Computed values

- YNiSi (P4/nmm, no. 129): DFT-r2SCAN net magnetization 0.00 Bohr magnetons per atom
- calcite lutetium borate: DFT-r2SCAN net magnetization 0.00 Bohr magnetons per atom
- Ba2Hf5Be12 (R-3m): DFT-r2SCAN net magnetization 0.02 Bohr magnetons per atom
- Na2SiTeO6 (P-1, no. 2): DFT-r2SCAN net magnetization 0.00 Bohr magnetons per atom
- GdCoP2 (P4/nmm): DFT-r2SCAN (remark: the magnetic order is undecided) net magnetization 1.91 Bohr magnetons per atom
- SrZnF4 (I41/amd, no. 141): DFT-r2SCAN net magnetization 0.00 Bohr magnetons per atom
- LaCuTe2 (Pnma, no. 62): DFT-r2SCAN net magnetization 0.00 Bohr magnetons per atom
- Pd4Bi (I4/m, no. 87): DFT-r2SCAN net magnetization 0.00 Bohr magnetons per atom
- Zr4ICl3 (Pm, no. 6): optB86b-vdW net magnetization 0.00 Bohr magnetons per atom
- LaTa3B2 (P6/mmm, no. 191): r2SCAN+rVV10 net magnetization 0.00 Bohr magnetons per atom
- CaPt3B (Pm-3m, no. 221): r2SCAN+rVV10 net magnetization 0.00 Bohr magnetons per atom
- defect chalcopyrite zinc thiogallate: HSE06+D3 net magnetization 0.00 Bohr magnetons per atom
- KH4F5 (I-42m, no. 121): r2SCAN+rVV10 net magnetization 0.00 Bohr magnetons per atom
- Ni2Sb2Te (P63mc, no. 186): DFT-r2SCAN net magnetization 0.00 Bohr magnetons per atom
- KAc4As2Te3 (R-3m, no. 166): DFT-r2SCAN net magnetization 0.00 Bohr magnetons per atom
- Y2OsBI (P-6m2, no. 187): DFT-PBE net magnetization 0.00 Bohr magnetons per atom
- Rb5GdO4 (Pmmn, no. 59): DFT-r2SCAN (remark: the magnetic order is undecided) net magnetization 0.70 Bohr magnetons per atom
- Y2GaTaO7 (Imma, no. 74): r2SCAN+rVV10 net magnetization 0.00 Bohr magnetons per atom
- LaCuGaGe2 (I4mm, no. 107): DFT (LDA) net magnetization 0.00 Bohr magnetons per atom
- NbO(PO4) (P4/nmm): DFT-r2SCAN net magnetization 0.00 Bohr magnetons per atom
- BaMgSi (P4/nmm, no. 129): DFT-PBE net magnetization 0.00 Bohr magnetons per atom
- Sc6Cu16Al7 (Fm-3m): DFT-r2SCAN net magnetization 0.04 Bohr magnetons per atom
- Pr6Pd13Zn4 (Im-3m, no. 229): DFT-r2SCAN (remark: 4f moments left out) net magnetization 0.00 Bohr magnetons per atom
- half-Heusler yttrium platinum antimonide: DFT-r2SCAN net magnetization 0.00 Bohr magnetons per atom